Calculated properties

NiAl₃ in Pmmm, (001) in-plane biaxial strain of +0.8%; PET-OMAD-S (machine-learned potential) (remark: without LO-TO splitting); highest phonon wavenumber at q = 0 (without LO–TO splitting) 432 1/cm
In₅Al₃As₅Sb₃ in R3m; PET-OMAD-S (machine-learned potential); lowest q = 0 optical phonon frequency ν_opt (minus sign if imaginary) 21.01 1/cm